crystal & space group & case & theory & lowest optical phonon at the zone centre (negative if imaginary) [cm⁻¹] \\
\hline
Y₃GaSe₂ & Immm, #71 & +2% equibiaxial strain in (001) & DFT (PBEsol) & 85.89 \\